With r²SCAN on r²SCAN+rVV10 geometries, we obtain for one Xe atom in amorphous SiO2 (densified) (at the bottleneck of one simulation cell, within a ring of 8 Si and 8 O, centered 1.69 Å from the nearest atom of the unperturbed glass, shortest contact Xe···O 2.70 Å) (remark: not checked against measurements; the glass is a bond-switching model) an activation energy for permeation, from the gas phase to the top of the easiest path through the glass of 4.53 eV and a diffusion energy barrier ΔE_diff (top of the easiest pathway through the glass, with the lowest-energy site as zero) of 3.98 eV.
Calculations on GaEt3 adsorbed on Si(100)-(2×1), with one NH2 and one H on each dimer, and every NH2 on the same side of the row (non-dissociative adsorption, θ = 0.85 nm⁻²) with r²SCAN+rVV10 (remark: not checked against measurements) yield an adsorption energy (negative if bound) of -1.11 eV.